{"formula": "SrMgPt2Si2", "sg": "P-3m1", "case": "(11-20) surface plane, t_film = 8.5 Å", "xc": "r2SCAN+D3(BJ)-ATM+SOC", "remark": "doubtful: it includes the strain energy of another functional's geometry", "surface energy γ [J m-2]": 1.3}